Computed values

(2×2)-O_hcp/Ru(0001) at θ_O = 0.25, F atom (bonded to 2 Ru of the surface) of reacted SF6 (split into F3S (with no bond to the surface) and 3 × F (on Ru)), coverage 0.99 per nm²
functional: r2SCAN+rVV10
remark: other products may be lower
shortest bond length F-Ru (to the surface): 2.12 Å
longest bond length F-Ru (to the surface): 2.21 Å
height above the adsorbate-free surface's top heavy atom: 0.5 Å